DFT results

r2SCAN predicts that La₃YSc₂O₆ (lanthanum yttrium scandium oxide) (C2/m) has a density of states within about 0.4 eV of the Fermi level of 0.328 states/eV per atom and an energy of mixing from LaYO2 and LaScO2 in the R-3m structure of 4.723 meV/atom.
HSEsol predicts that a neutral C vacancy in Ge₃Si₂C (P3m1) (24-atom supercell) has a density of states within about 0.4 eV of the Fermi level of 0.136 states/eV per atom.
optB88-vdW predicts that Ta₂NbC₃ (tantalum niobium carbide) (P3̄m1) has a density of states within about 0.4 eV of the Fermi level of 0.322 states/eV per atom.
HSE06 gives a neutral N interstitial in Mg2TaPd9 (P4/mmm) (24-atom cell) a density of states within about 0.4 eV of the Fermi level of 0.365 states/eV per atom.
v2-sregTM predicts that In₅Al₂N₃As₄ (R3m) has a density of states within about 0.4 eV of the Fermi level of 0.077 states/eV per atom.
N12 predicts that Hf₄Fe₄Ir₂Rh₂Al₃In (Fmm2) has a density of states within about 0.4 eV of the Fermi level of 0.278 states/eV per atom and an energy of mixing from Hf2Fe2IrRhAl2 and Hf2Fe2IrRhIn2 in the P-4m2 structure of 7.203 meV/atom.
r2SCAN gives a neutral Ag vacancy in Sc-Ir-Ag compound Sc₂IrAg (Fm3̄m) (32-atom supercell) a density of states within about 0.4 eV of the Fermi level of 0.582 states/eV per atom.
mBEEF gives an In-on-Ga substitution in La-Au-Ga compound LaAuGa₂ (R3̄m) (1-in-16 replacement) a density of states within about 0.4 eV of the Fermi level of 0.446 states/eV per atom.
HSE06 gives the Pd-Cd compound Pd₃Cd (P6₃/mmc) a density of states within about 0.4 eV of the Fermi level of 0.569 states/eV per atom, a shear modulus (Hill average) of 31.10 GPa, a Young's modulus (Hill average) of 86.82 GPa, an elastic constant C11 of 178.8 GPa, an elastic constant C12 of 144.3 GPa and an elastic constant C13 of 91.67 GPa.
r2SCAN predicts that Hf substituting for Zr in ScZr2Al (P4/mmm) (1 in 16) has a density of states within about 0.4 eV of the Fermi level of 0.913 states/eV per atom.
SCAN+rVV10 gives a neutral Al-on-Ga antisite in Au-Ga-Al compound Au₃GaAl₂ (P2₁/m) (24-atom supercell) a density of states within about 0.4 eV of the Fermi level of 0.258 states/eV per atom.
LDA gives Sc₃Ru₃Ge₂Si (P6̄2m) a density of states within about 0.4 eV of the Fermi level of 0.339 states/eV per atom.
r2SCAN gives a Ti-on-vanadium substitution in V₂Fe₃Si (vanadium iron silicide) (P6₃/mmc) (1-in-12 replacement) (remark: doubtful) a density of states within about 0.4 eV of the Fermi level of 0.723 states/eV per atom.
r2SCAN+SOC gives a neutral Hf-on-Ti antisite (site 2 of 3) in HfTi₅N₆ (hafnium titanium nitride) (P4/mmm) (48-atom supercell) a density of states within about 0.4 eV of the Fermi level of 0.401 states/eV per atom.
HSE06 predicts that a neutral Mg interstitial in Mg5Zn2In (Fmmm) (32-atom cell) has a density of states within about 0.4 eV of the Fermi level of 0.339 states/eV per atom.
r2SCAN predicts that Ti substituting for Zr in Zr2MoB6 (P6/mmm) (1 in 12) has a density of states within about 0.4 eV of the Fermi level of 0.360 states/eV per atom and a largest spin moment on one atom of 0.000 μB.
r2SCAN+rVV10 gives BiMnO3 (Pnma) a density of states within about 0.4 eV of the Fermi level of 0.136 states/eV per atom, a spin polarisation near the Fermi level of 100 % and a largest spin moment on one atom of 3.593 μB. Measurements on BiMnO3 (monoclinic perovskite, C2) find an ordered moment of 3.2 μB (for Mn, 20 K, neutron powder diffraction).
PBEsol gives the Sc-Cu-Ag compound ScCu₃Ag₂ (R3m) a density of states within about 0.4 eV of the Fermi level of 0.541 states/eV per atom.
mBEEF gives a B-on-C substitution in V₄ZnGeC₂ (P6̄m2) (1-in-8 replacement) a density of states within about 0.4 eV of the Fermi level of 0.656 states/eV per atom.
HSE06 predicts that a neutral Rh vacancy in Rh-Cu-Al compound Rh₂CuAl₈ (C2/m) (33-atom supercell) has a density of states within about 0.4 eV of the Fermi level of 0.235 states/eV per atom.
HSE06 predicts that a W-on-Nb substitution (site 1 of 2) in Nb₄ZnAlC₂ (niobium zinc aluminum carbide) (P6̄m2) (1-in-16 replacement) has a density of states within about 0.4 eV of the Fermi level of 0.355 states/eV per atom.
HSE06 gives a neutral Y-on-Zn antisite in Y-Ru-Zn compound YRuZn₂ (I4/mmm) (32-atom supercell) a density of states within about 0.4 eV of the Fermi level of 0.305 states/eV per atom.
r2SCAN+D3(BJ) predicts that neutral interstitial O in Ta₄Nb₃VC₈ (tantalum niobium vanadium carbide) (P2/m) (32-atom supercell) has a density of states within about 0.4 eV of the Fermi level of 0.329 states/eV per atom.
HSE06 predicts that a neutral La vacancy in MgLa₂YO (magnesium lanthanum yttrium oxide) (P4/mmm) (30-atom supercell) has a density of states within about 0.4 eV of the Fermi level of 0.715 states/eV per atom.